Within r2SCAN+rVV10, ordered Zr0.5Ti0.5Se2 (C2/m) is found to have a NN Ti–Se separation of 2.57 Å and a NN Zr–Se separation of 2.67 Å.

Within r2SCAN+rVV10, Tm4PbPo4 (C2/m) is found to have a NN Tm–Pb separation of 3.02 Å and a NN Tm–Po separation of 3.09 Å.

KInP2O7 (P2_1/c) was studied in HSE, where its theoretical minimum direct band gap equals 6.01 eV and its theoretical SOC-corrected band gap equals 6.01 eV.

PbSnCl6 (R-3) was studied in r2SCAN+rVV10, where its density-of-states mass of conduction electrons equals 3.5 m_0, its N_c at room temperature equals 1.7e+20 cm^-3, its spacing of the two lowest CBs equals 2.00 eV, its hole effective mass m_p* equals 2.8 m_0, its hole DOS effective mass equals 9.9 m_0 and its valence-band effective DOS at room temperature equals 7.8e+20 cm^-3.